Ti diffusion in bulk Ir by RPBE (remark: the same calculation in r2SCAN missed its lab check) → energy of substitutional Ti above the most favourable Ti configuration there 0.00 eV, energy of the Ti–vacancy complex on Ir sites above the most stable Ti configuration there 1.50 eV